rSCAN predicts that trigonal ScLi2RbAs2 (space group P-3m1) has a calculated minimum direct energy gap of 1.222 eV.